Simulation summary

Within rev-vdW-DF2//r²SCAN+rVV10, the reaction [C2H4S2]H* + Ru(EtCp)2 → [C2H4S2]Ru(EtCp)* + EtCpH (Ru(EtCp)2 = bis(ethylcyclopentadienyl)ruthenium) at a full inhibitor layer of 1,2-ethanedithiol (bound by ethanedithiol → C2H5S2* + ½ H2; 3.4 per nm²) on bare TiN(100) (1.78 nm² cell) (remark: not checked against measurements; an unconfirmed saddle; other bonds change too; the reference layer relaxed to a lower form) is found to have an apparent activation energy relative to the separated reactants of 1.73 eV and a surface reaction barrier starting from the adsorbed state of 2.52 eV.